[DFT (LDA)] rhombohedral Sn2HfSiO6 (R3), atomically thin sheet, 1-layer slab: electron affinity = 2.1 eV
[DFT-PBEsol] tetragonal AgGa2Se4 (P-42m), neutral vacant Ga site, relative to the pure elements, supercell of 28 atoms: energy of formation = 3.5 eV
[DFT-r2SCAN] trigonal ScGa2F9 (P-3m1): formation energy from the elements = -3.3 eV/atom
[TPSSh] rhombohedral ScCr2AlS6 (R3), Cd atom occupying an Al lattice site, 1-in-4 replacement: calculated largest eigenvalue gap in the neighborhood of the Fermi level = 0.933 eV, total spin moment ms of the cell = 23 Bohr magnetons, maximum local spin moment = 2.998 Bohr magnetons
[DFT-PBEsol] monoclinic AgZnBi (C2/m), neutral antisite Ag on the Bi sublattice, 24-site supercell: electronic DOS in a window of about ±0.4 eV centered on the Fermi energy = 0.327 states/eV per atom
[DFT-r2SCAN] La2TiN2TeS (I4mm): mixing energy relative to La2TiN2S2 and La2TiN2Te2 in the I4/mmm structure = 7.616 meV/atom
[TM] (100) monoclinic Ba2SbSnP surface (P21/m), 14.7 Å thin film (remark: doubtful: it includes the strain energy of another functional's geometry): surface energy γ = 0.3 J m-2
[r2SCAN+rVV10] rhombohedral KReBr6 (R-3), Ru atom occupying a Re lattice site, 1-in-4 replacement: spin polarisation in the vicinity of the Fermi level = 41.01 %
[HISS] InGa2AsSb2 (Imm2), (010) surface, 12.9 Å film: calculated Eg^dir = 1.516 eV
[vdW-DF3-opt2] HfZrAu2 (P4mm), neutral Hf vacancy, 32-atom cell, from the pure elements (remark: doubtful: it includes the strain energy of another functional's geometry): energy of formation = 3.2 eV
[PET-OMat-S (machine-learned potential)] MgAg2Cu (I-4m2), (100) surface, 3.9 Å film: surface energy γ = 0.9 J m-2
[DFT-HSE06] pyrite-type GeN2, F atom occupying a N lattice site, dopant: F, 3.12%: calculated largest eigenvalue gap in the neighborhood of the Fermi level = 3.502 eV, calculated energy gap between occupied and unoccupied states = 3.502 eV
[SevenNet-0 (machine-learned potential)] LaBiO4 (I41/a): average volume per atom = 15 Å³/atom
[OFR2] monoclinic PdZrMoSe6 (Cm), neutral interstitial B, 27-site supercell: electronic DOS in a window of about ±0.4 eV centered on the Fermi energy = 0.309 states/eV per atom
[DFT-HSE06] monoclinic Ba2ZnAsSb (P21/m): calculated Eg = 0.9 eV
[DFT-r2SCAN] Sc2Ag3Ga2 (Cmmm), (110) surface, 12.0 Å film: mean NN distance = 2.713 Å, vertical distance between the film's topmost and bottommost nuclei = 10.78 Å, smallest interatomic separation = 2.500 Å
[DFT-r2SCAN] tetragonal HfZr3O8 (I-42m), Nb atom occupying a Zr lattice site (site 2 of 2), 1-in-12 replacement: a-axis length = 5.079 Å, c-axis length = 10.39 Å, mean dopant–neighbour distance over the 4 closest atoms = 2.007 Å, atomic volume change ΔΩ/Ω0 = -0.380 %
[DFT (LDA)] tetragonal MgTi2Sn (P4/mmm): electronic DOS in a window of about ±0.4 eV centered on the Fermi energy = 1.032 states/eV per atom
[AM05] rhombohedral Mg2IrCuO6 (R3), Ni atom occupying a Cu lattice site, 1-in-4 replacement (remark: doubtful: it includes the strain energy of another functional's geometry): substitution energy E_sub = -0.6 eV
[r2SCAN+SOC] monoclinic Ti3WGe4Si4 (P2): electronic DOS in a window of about ±0.4 eV centered on the Fermi energy = 0.358 states/eV per atom
[DFT-HSE06] tetragonal Ba3Ga2 (P4/mbm), neutral vacant Ba site (15-fold site), 40-site supercell: electronic DOS in a window of about ±0.4 eV centered on the Fermi energy = 0.912 states/eV per atom
[HSE12s] tetragonal CaTa2Ru3 (P4/mmm): electronic DOS in a window of about ±0.4 eV centered on the Fermi energy = 0.310 states/eV per atom
[optPBE-vdW] (010) orthorhombic Ti2Pd3 surface (Cmcm), 9.4 Å thin film (remark: doubtful: it includes the strain energy of another functional's geometry): surface energy γ = 1.7 J m-2
[DFT-r2SCAN] trigonal Ga12Al4AsN13P2 (P3m1), two widely spaced dopants (remark: doubtful: the reference from which the result counts may be unsound): pair binding energy (negative = bound) = -1.487 eV